compound & space group & functional & remark & formation energy [eV per atom] \\
\hline
ordered In0.25Al0.75P & Cm & PET-OMat-S (machine-learned potential) & - & -0.5 \\
Ag4CdGe2S7 & Cc & LDA & doubtful: it includes the strain energy of another functional's geometry & -0.4 \\